DFT results

| formula | space group | functional | result |
|---|---|---|---|
| Ti2Rh6B | Fm-3m | r2SCAN | electrons per atom (filled shells, Ti 3d) 2.7; band centre from the Fermi level (filled shells, Ti 3d) -2.51 eV; electrons per atom (filled shells, Rh 4d) 8.2; band centre from the Fermi level (filled shells, Rh 4d) -3.14 eV; electrons per atom (filled shells, B 2p) 2.4; band centre from the Fermi level (filled shells, B 2p) -5.26 eV |
| Mg2ScMoO6 | P1 | r2SCAN+U | electrons per atom (filled shells, Sc 3d) 1.2; band centre from the valence band top (filled shells, Sc 3d) -4.00 eV; electrons per atom (filled shells, Mo 4d) 3.5; band centre from the valence band top (filled shells, Mo 4d) -4.92 eV; electrons per atom (filled shells, O 2p) 5.1; band centre from the valence band top (filled shells, O 2p) -3.57 eV |
| Zn2NiAsO6 | C2/c | r2SCAN+U | electrons per atom (filled shells, As 4p) 1.1; band centre from the valence band top (filled shells, As 4p) -5.91 eV; electrons per atom (filled shells, O 2p) 5.1; band centre from the valence band top (filled shells, O 2p) -3.24 eV |
| FeNi2 | C2/m | r2SCAN | electrons per atom (filled shells, Fe 3d) 6.7; band centre from the Fermi level (filled shells, Fe 3d) -3.28 eV; electrons per atom (filled shells, Ni 3d) 8.8; band centre from the Fermi level (filled shells, Ni 3d) -2.38 eV |
| UMnGa5 | P4/mmm | r2SCAN | electrons per atom (filled shells, Ga 4s) 1.1; band centre from the Fermi level (filled shells, Ga 4s) -6.13 eV; electrons per atom (filled shells, Ga 4p) 1.9; band centre from the Fermi level (filled shells, Ga 4p) -3.08 eV |
| C4H4Br2O4 | P21/c | r2SCAN+rVV10 | electrons per atom (filled shells, Br 4p) 5.0; band centre from the valence band top (filled shells, Br 4p) -1.38 eV |
| PdN2Se | Cmcm | r2SCAN+rVV10 | electrons per atom (filled shells, Pd 4d) 9.0; band centre from the Fermi level (filled shells, Pd 4d) -2.88 eV; electrons per atom (filled shells, N 2p) 3.0; band centre from the Fermi level (filled shells, N 2p) -6.67 eV; electrons per atom (filled shells, Se 4p) 4.3; band centre from the Fermi level (filled shells, Se 4p) -3.38 eV |
| Mg4Pd2Zn3 | P-3m1 | r2SCAN | electrons per atom (filled shells, Pd 4d) 9.7; band centre from the Fermi level (filled shells, Pd 4d) -3.29 eV; electrons per atom (filled shells, Zn 3d) 10; band centre from the Fermi level (filled shells, Zn 3d) -7.69 eV |